We ran DFT-r2SCAN on Sc₂ZrRu₃ (space group P-3m1, No. 164) and found that its unscreened plasma frequency is 6.26 eV, its r.m.s. Fermi speed is 6.90 ×10⁵ m/s, its ρ0 × λ is 9.14 ×10⁻¹⁶ Ω m², its minimum plasma energy ħω_p is 6.05 eV, its maximum plasma frequency is 6.64 eV and its resistivity–mean free path product along the best axis is 8.28 ×10⁻¹⁶ Ω m².
We ran r2SCAN+rVV10 on KSbTe₂S₆ (space group R3, No. 146) and found that its mean atoms-in-molecules (AIM) basin volume for K is 22.1 Å³, its mean atoms-in-molecules (AIM) basin volume for Sb is 21.9 Å³, its mean atoms-in-molecules (AIM) basin volume for Te is 22.9 Å³ and its mean atoms-in-molecules (AIM) basin volume for S is 32.2 Å³.
When Pt₆Ga₈Ge (space group R-3, No. 148) is calculated with DFT-r2SCAN, the ε1 at 633 nm is 5.0 and the ε2 at 633 nm is 25.
When Mn2Ti3W(PO4)6 (space group R3) is calculated with r2SCAN+U, the magnitude of ms(Mn) with SOC is 4.35 Bohr magnetons, the magnitude of ms(W) with SOC is 1.43 Bohr magnetons and the total spin moment (SOC included) is 3.96 μB per formula unit.
When Tl3CeSb2Te6 (space group C2/m) is calculated with r2SCAN+rVV10, the NN Sb–Te separation is 3.07 Å, the NN Ce–Te separation is 3.18 Å and the NN Tl–Te separation is 3.37 Å.
When MgNbOsGa (space group F-43m) is calculated with DFT-HSE06, the computed bandgap is 0.93 eV.
When Cs₂InSb (space group Amm2, No. 38) is calculated with r2SCAN+rVV10, the formation energy is -0.48 eV per atom.
When Nb8O3(PO4)(P2O7)7 (space group P1) is calculated with DFT-HSE06, the computed bandgap is 1.26 eV.